First-principles data

r2SCAN molecular dynamics gives the recoil ejection of F from the surface of initially bare Mo(110), then modified (added F: 1.2 per nm²) (kick along the outward normal to the F atom, which has 3 F-Mo bonds to the surface and is outermost, 0.84 nm² cell at 0 K) (remark: not checked against measurements; the fragment may still share charge with the slab where its flight was stopped) an outward kinetic energy left to the F once it has escaped (estimated after a recoil of 5.442 eV) of 0.14 eV.